Calculated properties

Task: estimate the TPSS result for Al-site Ge (Ge_Al) in G-phase MnAl12 (1 in every 24 substituted) (remark: doubtful: it includes the strain energy of another functional's geometry).
Answer: substitution energy 0.2 eV

Task: estimate the DFT-PBEsol result for Co-site Al (Al_Co) in cobalt(II) fluoride (P42/mnm) ((001)-oriented, in-plane biaxial strain of -1.6%, 1 of 8 sites doped) (remark: doubtful).
Answer: substitution energy -5.6 eV

Task: estimate the r2SCAN+rVV10 result for O-site F (F_O) (1-fold site) in Pb2CuTeO6 (I4/m) (1 in every 30 substituted) (remark: doubtful: it includes the strain energy of another functional's geometry).
Answer: substitution energy -1.5 eV

Q: What does DFT-PBEsol give for As-site Ge (Ge_As) (site 2 of 2) in Ta4As3P (C2) (1 in every 12 substituted) (remark: doubtful: it includes the strain energy of another functional's geometry)?
A: The substitution energy is 1.0 eV.

Q: What does PBE+D3(BJ) give for Se-site I (I_Se) (site 1 of 2) in Al4TeSe2S (P3m1) (1 in every 8 substituted)?
A: The substitution energy is 1.1 eV.

Task: estimate the SevenNet-0 (machine-learned potential) result for Ga substituting for Co (6-fold site) in Co9S8 (I4/mmm) (1 in 18).
Answer: substitution energy 1.1 eV

Q: What does PET-MAD-S 1.6 (machine-learned potential) give for Sb-site S (S_Sb) (site 2 of 2) in Ga3AsSb2 (P3m1) (1 in every 8 substituted)?
A: The substitution energy is -0.2 eV.

Q: What does DFT (LDA) give for Li-site Na (Na_Li) in Li2FeCoP2 (P-4m2) (1 in every 8 substituted) (remark: doubtful: it includes the strain energy of another functional's geometry)?
A: The substitution energy is 0.8 eV.

Q: What does DFT-PBE give for Ti-site Ga (Ga_Ti) (site 2 of 3) in Ba2SrTi3O9 (P4mm) (1 in every 6 substituted)?
A: The substitution energy is 5.8 eV.

Q: What does MACE-MPA-0 (machine-learned potential) give for Ti-site Bi (Bi_Ti) in a sheet of ZrTiP2Cl2 (1 in every 6 substituted)?
A: The substitution energy is 1.9 eV.

Task: estimate the SevenNet-l3i5+D3(BJ) (machine-learned potential) result for O-site Cl (Cl_O) (site 5 of 5) in Y2GeSiO7 (Cm) (1 in every 21 substituted).
Answer: substitution energy 3.8 eV

Q: What does SevenNet-l3i5 (machine-learned potential) give for Cl-site Te (Te_Cl) in lithium tetrachlorozincate (I41/amd) (1 in every 16 substituted)?
A: The substitution energy is 3.0 eV.

Q: What does DFT-r2SCAN give for Ag-site Na (Na_Ag) in delafossite LuAgO2 (R-3m) (1 in every 7 substituted) (remark: doubtful: it includes the strain energy of another functional's geometry)?
A: The substitution energy is -1.8 eV.

Q: What does PBEsol+D3 give for Se-site P (P_Se) in Sb4SeTe5 (P2/m) (1 in every 4 substituted) (remark: doubtful: it includes the strain energy of another functional's geometry)?
A: The substitution energy is 1.1 eV.

Q: What does optB86b-vdW give for Se substituting for Sb in Al4SbAs3 (P-43m) (1 in 4) (remark: doubtful: it includes the strain energy of another functional's geometry)?
A: The substitution energy is -0.5 eV.

Q: What does rev-vdW-DF2 give for Cl substituting for S in WSeS (P-6m2) (1 in 8) (remark: doubtful: it includes the strain energy of another functional's geometry)?
A: The substitution energy is 1.6 eV.

Task: estimate the DFT-PBE result for As substituting for Si in tetragonal WSi2 (I4/mmm) (1 in 18) (remark: doubtful: it includes the strain energy of another functional's geometry).
Answer: substitution energy 1.3 eV

Task: estimate the PBE+D3 result for Si-site Al (Al_Si) (site 1 of 2) in GeSi3O8 (P2/m) (1 in every 12 substituted) (remark: doubtful: it includes the strain energy of another functional's geometry).
Answer: substitution energy 0.7 eV

Q: What does DFT-PBEsol give for Ni substituting for Si (site 4 of 4) in ZrTiSi4 (Amm2) (1 in 20)?
A: The substitution energy is -0.1 eV.

Q: What does DFT-PBE give for Al substituting for Ge in Ge3Si3N8 (R-3m) (1 in 6)?
A: The substitution energy is -1.7 eV.

Task: estimate the DFT (LDA) result for Se-site Bi (Bi_Se) in CdI2-type hafnium diselenide (1 in every 18 substituted) (remark: doubtful: it includes the strain energy of another functional's geometry).
Answer: substitution energy 2.5 eV

Task: estimate the DFT-PBEsol result for Al-site Ga (Ga_Al) in Ti4AlC2As (P-6m2) (1 in every 4 substituted).
Answer: substitution energy -0.2 eV

Task: estimate the DFT-PBE result for N-site C (C_N) (next to 6 Ti) in Ti2NbN3 (P-3m1) (1 in every 12 substituted).
Answer: substitution energy 1.5 eV

Q: What does DFT (LDA) give for P substituting for Te (next to 6 Ge) in Ge2SbAlTe5 (P3m1) (1 in 20) (remark: doubtful: it includes the strain energy of another functional's geometry)?
A: The substitution energy is 0.6 eV.